crystal  space group  case  method  remark  result
cubic RhSi (rhodium silicide)  P213  off-center substitutional N at the Si site  LAK + defect scattering theory  not checked against measurements; only the initial slope, as a whole at.% may add far less  residual resistivity per atomic percent in the dilute limit 318 μΩ cm per at.%
reactant complex of the gas-phase reaction Al(CH3CH(CH3)O)(CH3)2 + SiH3NHSiH3 → Al(N(SiH3)2)(CH3)2 + CH3CH(CH3)OH  -  singlet; second reactant: a molecular model of an imide bridge; surface modeled: silicon nitride  ωB97X-D3(BJ)  -  entropy with respect to the infinitely separated reactants (298 K, 1 bar) -212.7 J/(mol K); q_Hirshfeld (first reactant fragment) -0.26 e
polar Pca2₁ phase of ZrO2 with 3.12 cat.% Sr and compensating vacancies on 1.56% of O sites  -  (111) film at +3% biaxial strain, one quasi-random Zr31SrO63 cell, lowest unconstrained path found for polarization reversal in 32 formula units  r2SCAN+rVV10  not checked against measurements  ΔEsw (switching barrier) 11.6 meV per formula unit
Cl adatom on Co(0001)  -  -  detailed balance with unit sticking on r2SCAN+rVV10//rev-vdW-DF2  the same calculation in rev-vdW-DF2 missed its lab check on binding energies  log10 of the desorption rate constant in s⁻¹ at 200 °C -28.0; log10 of the desorption rate constant in s⁻¹ at 300 °C -20.6; log10 of the desorption rate constant in s⁻¹ at 400 °C -15.4
gaseous CuCl(N2)⁺  -  doublet, cation of: chloro(dinitrogen)copper  ωB97X-D3(BJ)  -  Cu–Cl distance 2.076 angstrom; center-to-ligand Cu-N separation 1.978 angstrom; Cl-Cu-N bond angle 172 °
W-site K in amorphous WN  -  mean over sites  RPBE on r2SCAN geometries  not checked against measurements; a learned potential made the glass; only 1 site gave a value; sites were chosen for an easy hop of the host's atom  vacancy exchange barrier with a neighboring W vacancy 0.28 eV; Ea(vacancy hop) − Ea(W self-hop), from barrier difference minus vacancy binding -0.94 eV
CH4 adsorbed on the Si-terminated (112) surface of tetragonal MoSi2  -  -  optB88-vdW//rev-vdW-DF2  the same calculation in rev-vdW-DF2 missed its lab check on binding energies  harmonic ΔG_ads at 200 °C, 10 Pa 0.61 eV; harmonic ΔG_ads at 300 °C, 10 Pa 0.76 eV; harmonic ΔG_ads at 400 °C, 10 Pa 0.91 eV
OH/H-terminated GaN(10-10) (one OH on each surface Ga, one H on each surface N)  -  band of the bend of NH bonded to three Ga (the lower in wavenumber of 2 such; 2 modes per cell), 1.0 nm² cell  PBEsol  -  harmonic freq. (intensity-weighted avg.) 937 cm-1
O-atom loss on electron ionization of gaseous LaOF (products: LaF⁺ + O + 2 e⁻)  -  -  CCSD(T)//ωB97X-D3(BJ)  not checked against measurements  0 K thermochemical limit for the reaction 12.98 eV
MeSH adsorbed on Ru(0001), with a quarter layer of O in hcp hollows (2×2)  -  coverage 0.99 per nm², intact  r2SCAN+rVV10  -  energy cost of deforming the surface to its adsorbed geometry 0.05 eV; adsorbate contribution to the deformation energy 0.02 eV; interaction energy of adsorbate and substrate frozen in their adsorbed geometries -1.72 eV; adsorption energy contribution from nonlocal vdW correlation -0.35 eV; ΔZPVE upon adsorption 0.06 eV; largest harmonic wavenumber of the adsorbed species 3162 cm-1
amorphous InGaZnO4 (cooled at 3 K/ps)  -  O atom (neighbours Ga at 1.80 Å (which has 3 O), In at 2.16 Å (5 O), In at 2.18 Å (6 O); 2.92 Å from the defect) at an O vacancy (charge +1; the missing O was bonded to 2 In and 1 Ga; nearest metals Ga at 1.7 Å, In at 1.9 Å, In at 2.4 Å, Zn at 3.2 Å and Zn at 3.3 Å)  LAK on r2SCAN geometries  a learned potential made the glass; this form is never the stable one in HSE06  s-orbital spin population in the atom's PAW sphere 0.005 electrons; np↑ − np↓ within the atomic PAW sphere 0.065 electrons
4H-silicon carbide  -  N in an interstitial position (N_i), net spin 1 μB at charge +2 and 0 μB at charge +1  r2SCAN  one charge would lose its carrier to a band; such values missed their lab check  Franck–Condon shift dFC in charge state +2, from the geometry of charge state +1 0.37 eV; Huang–Rhys factor S for relaxation in charge state +2 from the geometry of charge state +1 5.3; effective phonon frequency ħΩ for charge state +2 in the +2/+1 configuration coordinate diagram 61 meV; Franck–Condon shift dFC in charge state +1, from the geometry of charge state +2 0.46 eV; Huang–Rhys factor S for relaxation in charge state +1 from the geometry of charge state +2 6.2; effective phonon frequency ħΩ for charge state +1 in the +2/+1 configuration coordinate diagram 68 meV
cleavage of the Si–Cl bond in the SiH(SiH3)2–Cl cluster model of halogen-etched silicon by OH⁻ in aqueous solution  -  3 further explicit waters, etchant at 1 mol/L, direct path with no adduct  ωB97M-V/C-PCM//B3LYP-D4  this method missed its lab check; no saddle was found, so a constrained structure stands in for it; in ωB97M-V/SMD it lies below a neighboring minimum, so is no barrier from that side  ΔG(separated reactants → TS, 25 °C) for concerted Si–O formation, Si–Cl cleavage and H transfer 39.2 kJ/mol
Mo adatom defect in free-standing monolayer h-BN  -  -  r2SCAN+rVV10  not checked against measurements  zero-charge defect formation energy, bcc molybdenum metal reservoir 5.74 eV
α-cristobalite SiO2(101) slab bearing 4.9 single silanols (≡Si-OH) per square nanometer of surface  -  band of the Si-Cl stretch of Cl bonded to Si (mixed with the skeletal bend at Si bonded to two C, Cl and O; one mode per cell) at the reacting site after the step O-H* + SiMe3Cl → O-SiMe2Cl* + CH4, 1.6 nm² cell  PBEsol  not checked against measurements; the product may have lower forms  per-cell infrared absorption intensity for light polarized normal to the surface 1.7 km/mol
HF/H3O⁺-mediated cleavage of the Hf–N bond in aqueous solution (oxidised hafnium nitride surface modelled as a Hf(OH)3-NH2 cluster)  -  3 further explicit waters, etchant at 1 mol/L, its parts already together, a path on which the metal first binds the new group  PBE0-D3(BJ)/SMD//B3LYP-D4  this method missed its lab check; includes the metal's uptake of water; the metal may hold too few waters  Gibbs free energy of association of the separated reactants into the reactant complex at 25 °C -160.8 kJ/mol; activation free energy from the separated reactants to the first transition state (Hf–F bond formation) at 25 °C -116.9 kJ/mol; Gibbs free energy of the intermediate (bond intact, new non-water ligand on the metal) relative to the separated reactants at 25 °C -187.3 kJ/mol; G(TS2) − G(separated reactants) for the Hf–N bond-breaking step at 25 °C -137.4 kJ/mol; free energy of the product complex with respect to the isolated reactants at 25 °C -199.7 kJ/mol